Simulation summary

Formula, Symmetry, System, Theory, Remark, Fermi-surface average of vF [10⁵ m/s]
Al2 Sn1 Zr1, Pmm2, +1% uniaxial deformation along [100], WC, doubtful, 4.767
InSe, P63/mmc, -, DFT (PBE), doubtful, 5.959
Co1 Ni1 Ru2, P4/mmm, -, DFT (PBE), doubtful, 2.620
CsCl-type MnPd, -, -, TPSS, not the ground state; doubtful, 5.467